crystal & system & functional & remark & result \\
\hline
ClF3 adsorbed on dehydrated a-SiO2 with strained, exposed Si sites and a free OH density of 1.4 nm⁻² & coverage 0.69 per nm², intact & RPBE-D3//r²SCAN+rVV10 & the same calculation in r2SCAN+rVV10 missed its lab check; one small patch, and a learned potential made the glass; the surface is metastable, as it has a lower form; at best metastable, as a reacted form is lower in r2SCAN+rVV10 & adsorption energy (negative if bound) -0.37 eV \\
amorphous In-Ga-Zn-O (In:Ga:Zn = 2:1:2) & Zn atom (bonded to 4 O; 3.96 Å from the defect) at an O vacancy holding two H (charge 0; as two H on metals; the missing O was bonded to 1 In, 1 Ga and 2 Zn; nearest metals Zn at 2.0 Å, Zn at 2.0 Å, Ga at 2.5 Å, In at 2.8 Å and Zn at 3.1 Å) & r2SCAN & not checked against measurements; a learned potential made the glass; includes a lasting rearrangement of the glass; with the core hole its sign may differ & initial-state Zn 1s core-level binding energy shift relative to the Zn average in the defect-free film -0.19 eV; initial-state chemical shift of the Zn 1s XPS binding energy from the same atom's defect-free value 0.05 eV \\
H interstitial defect in amorphous In2O3 & - & DD-PBE0 & a learned potential made the glass; not checked against measurements; some of its traps are shallow in r2SCAN, and may ionise in a larger cell & between-site standard deviation of E_OH − E_hydride (charge state -1, OH adjacent to two trapped electrons) 0.49 eV \\
reaction MoOF4(g) + 7/4 chd(g) → Mo(s) + 5/3 C6H6(g) + 1/2 CO2(g) + 4 HF(g) & chd: 1,3-cyclohexadiene & RPBE//rev-vdW-DF2 & this method missed its lab check, putting depositions too far uphill & electronic contribution to the reaction energy 1.23 eV; Gibbs reaction energy at 200 °C, all gases at 1 bar each -1.02 eV; Gibbs reaction energy at 300 °C, all gases at 1 bar each -1.46 eV; Gibbs reaction energy at 400 °C, all gases at 1 bar each -1.90 eV \\
pair of neutral La and Lu atoms in vacuum & lowest electronic state found, relative to the separate atoms & scalar-relativistic r²SCAN & not checked against measurements & interatomic potential at 0.4 Å 8491.6 eV; interatomic potential at 0.45 Å 5838.8 eV; interatomic potential at 0.5 Å 4150.3 eV; interatomic potential at 0.6 Å 2247.9 eV; interatomic potential at 0.7 Å 1272.3 eV; interatomic potential at 0.8 Å 750.3 eV \\
Si-terminated TaSi2(10-12) surface with one Si atom at 0.4 Å depth replaced by S & - & BEEF-vdW on rescaled rev-vdW-DF2 geometries & the same calculation in rev-vdW-DF2 missed its lab check on pure metals & substitution energy ΔE_sub (S reservoir: H2S gas minus H2, Si reservoir: solid Si) -1.11 eV; E_segr from a like site at 4.2 Å depth to this site (negative if exothermic) -2.02 eV \\
rutile-phase TiO2 containing 1 Al in place of Ti and 1 F in place of O per 8 formula units & lowest arrangement found, (101) film clamped to the lattice of MoO2, space group P1 & PBEsol & not checked against measurements; for one orientation of the dopants & strain energy with respect to the stress-free structure 91.1 meV per formula unit; average in-plane stress (tensile positive) 9.4 GPa; in-plane film strain due to the basal lattice mismatch (positive if tensile) 5.74 %; in-plane lattice-mismatch strain via c (negative if compressive) -5.50 % \\
P on Se's site in free-standing monolayer 1T-SnSe2 & - & r²SCAN+rVV10 & the same atoms are lower as another defect; such values missed their lab check & ε(+2/+1) − E_v -0.42 eV; E_c − ε(+2/+1) 1.53 eV; position of the +2/+1 defect transition level relative to E_vac -6.76 eV; ε(+1/−1) − E_v 0.60 eV; E_c − ε(+1/−1) 0.51 eV; position of the +1/-1 defect transition level relative to E_vac -5.74 eV \\
a-Al2O3 with a surface OH coverage of 7.2 per nm² & reaction [C4H4N]* + MoO2Cl2 → Cl* + [C4H4N]MoO2Cl at a full inhibitor layer of pyrrole (bound by pyrrole + OH* → C4H4N* + H2O; 2.7 per nm²), 1.11 nm² cell, gas at 10 Pa & transition-state theory on optB88-vdW//r²SCAN+rVV10 & not checked against measurements; one patch of a glass that a learned potential made; the slab has a lower form; with estimated vibrations & log10 k_fwd (k_fwd in s⁻¹, adsorbed reactant) at 400 °C 1.9 \\
formation of Mo(NH3)* and C6H6* from Mo(C6H6)(NH3)* on the Mo/N-terminated (001) facet of β-phase Mo2N & - & RPBE//rev-vdW-DF2 & this method puts whole depositions too far uphill; close to its periodic image, so may depend on the cell's size & reaction energy with each species adsorbed separately -0.57 eV \\
amorphous indium zinc oxide (In:Zn = 1:2 in atomic ratio) with interstitial hydrogen & 156-atom sample no. 6 & r2SCAN & a learned potential made the glass; not checked against measurements & site-averaged energy over all O sites above the lowest-energy form found, q = +1 0.75 eV; energy standard deviation across all O sites, charge +1 0.31 eV \\
aqueous N2H6²⁺ & singlet, protonated at amine N ×2; ligand, in any protonation state: hydrazine & B3LYP-D4/C-PCM with no outer waters & - & d(N–H) of the most positively charged hydrogen 1.038 Å; zero-point vibrational energy (ZPVE) 213.9 kJ mol⁻¹ \\
[Pb(NO3)2(H2O)2]⁰(aq) & roughly pentagonal pyramidal, singlet, ligand bound by 4 O; ligand, in any protonation state: nitrate & ωB97M-V/SMD//B3LYP-D4 with no outer waters & a structure keeps a stray imaginary mode & lowest Wiberg bond order from Pb to the ligand's O 0.13; highest Wiberg bond order from Pb to the ligand's O 0.25; lowest Pb–OH2 Wiberg bond index 0.20; highest Wiberg bond index (WBI) between Pb and a coordinated water molecule 0.24 \\
transition state for the gas-phase silylation reaction SiHCl3 + Si2H6 → SiH3SiCl3 + SiH4 & singlet path & ωB97X-D3(BJ) & - & imaginary frequency magnitude 265 cm-1; Si···Si separation in the additional bonding interaction between the two reactants 2.50 Å; Si–Si Mayer bond order (additional bond between the reactants) 0.49; total Hirshfeld charge of the reactant 1 fragment -0.13 e \\
H-transfer step from adsorbed CH2C(CH)CH2 to the Ru(10-15) surface, CH2C(CH)CH2* → CH2C(C)CH2* + H* & - & harmonic transition-state theory on rev-vdW-DF2 & this method missed its lab check on barriers & log10 of the reverse rate constant in s⁻¹ at 300 °C, per site at unit coverages 5.9 \\
gas-phase reaction GeCp2 + H2O → GeCp(OH) + CpH & - & r²SCAN-D4//PBE0-D3(BJ) & not checked against measurements; the barrier from the reactants' complex may be much higher & single-step enthalpy barrier at 298 K from separated reactants 28.0 kJ mol⁻¹ \\
lone Co atom on free-standing graphene with a divacancy edge-decorated by one H per rim atom (4 rim atoms) & - & HSE06+rVV10 on r²SCAN+rVV10 geometries & not checked against measurements; a trap on the path costs more to leave; assumes that the spin changes freely & penetration barrier through the sheet from the landing site 1.36 eV \\
the gas-phase reaction V(NtBu)(OiPr)3 → V(NtBu)(OiPr)2 + OiPr & - & ωB97M(2)//PBE0-D3(BJ) & not checked against measurements & reaction enthalpy for bond cleavage at 298 K 392.1 kJ mol⁻¹ \\
gas-phase reaction Hf(NHiPr)(NMe2)3 → Hf(NMe2)3 + NHiPr & - & ωB97M-V//PBE0-D3(BJ) & not checked against measurements & reaction enthalpy for bond cleavage at 298 K 426.7 kJ mol⁻¹; Gibbs energy change on reaction at 298 K and 1 bar 368 kJ mol⁻¹; Gibbs energy change on reaction at 500 K and 1 bar 327 kJ mol⁻¹; Gibbs energy change on reaction at 700 K and 1 bar 285 kJ mol⁻¹ \\
amorphous In-Ga-Zn-O (In:Ga:Zn = 1:1:2) & O atom (bonded to 2 In, 1 Ga and 1 Zn; 3.24 Å from the defect) at an O vacancy holding two H (charge +2; as one H on metal and a hydroxyl; the missing O was bonded to 2 In and 2 Zn; nearest metals In at 2.0 Å, Zn at 2.5 Å, In at 2.8 Å, Zn at 3.1 Å and Zn at 3.5 Å) & LAK on r²SCAN geometries & such values missed their lab check; a learned potential made the glass & ¹⁷O quadrupolar coupling constant C_Q 1.50 MHz \\
gaseous V(NEtMe)2 & name: bis(ethylmethylamido)vanadium & ωB97M-V//ωB97X-D3(BJ) & not checked against measurements & vertical IE 6.47 eV; adiabatic IP 5.78 eV; adiabatic electron affinity (AEA) 0.22 eV; anion VDE 0.56 eV \\
InGaZnO4 (amorphous, bare surface) & surface O atom (bonded to Ga, Zn and In, and to Ti of the adsorbate; 1.7 Å below the adsorbate-free surface's top heavy atom) beside intact adsorbed TiCl4, coverage 0.86 per nm² & r²SCAN ΔSCF on r²SCAN+rVV10 geometries & its lab check passed, but had no case like this; one small patch, and a learned potential made the glass & O 1s XPS peak position on a binding-energy scale zeroed at the adsorbate-free surface's vacuum level and calibrated with one measured line 536.42 eV; XPS chemical shift of O 1s from the substrate component 0.39 eV; initial-state component of the O 1s binding energy shift with respect to the substrate line 0.59 eV; screening component of the substrate-referenced oxygen 1s binding-energy shift -0.20 eV \\
gas-phase reaction SiCpMe3 → SiCpMe2 + Me & - & PBE0-D3(BJ) & - & reaction enthalpy for bond cleavage at 298 K 370.9 kJ mol⁻¹; ΔrS(298 K, 1 bar) 169 J/(mol K) \\
gaseous SiH3(CF3) & name: (trifluoromethyl)silane & binary-encounter-Bethe (BEB) theory on Hartree-Fock orbitals with an ωB97M-V threshold & not checked against measurements & total EI cross section (15 eV) 0.304 Å²; total EI cross section (20 eV) 1.48 Å²; total EI cross section (30 eV) 4.08 Å²; total EI cross section (50 eV) 6.69 Å²; total EI cross section (70 eV) 7.62 Å²; total EI cross section (100 eV) 7.89 Å² \\